transition-state theory on r²SCAN+rVV10 predicts that the reaction Si3H8 → SiH(SiH3)2* + H* (opening one of the surface's Si-Si bonds) on Si(100)-(2×1):H with one H per dimer atom (surface cell area 1.18 nm², p = 10 Pa) (remark: this method missed its lab check on sticking probabilities; with estimated vibrations) has a log10 of the prefactor of the reaction from the adsorbed state in s⁻¹ (250 °C) of 13.2 and a log10 of the rate constant of the reaction from the adsorbed state in s⁻¹ (250 °C) of -8.9.